Simulation summary

Sr2MnPtO6 (I4/m) | r2SCAN+U | 400–700 nm absorption cross section per volume of a sphere in water in the small-particle limit 16 μm²/μm³ | 700–1350 nm absorption cross section per volume of a sphere in water in the small-particle limit 13 μm²/μm³
MgAu5 (P-62m) | r²SCAN | 400–700 nm absorption cross section per volume of a sphere in water in the small-particle limit 31 μm²/μm³ | 700–1350 nm absorption cross section per volume of a sphere in water in the small-particle limit 2.0 μm²/μm³